{"formula": "ThURh2Pt2", "sg": "P4/nmm", "xc": "r²SCAN", "E_form [eV atom⁻¹]": -1.0}
{"formula": "ThNi", "sg": "Cmcm", "xc": "GGA-PBE", "E_form [eV atom⁻¹]": -0.4}